1. Ru₃Cu₄Al₃ (Pm), P = 10 GPa: GGA-PBEsol cell volume per atom 12 Å³/atom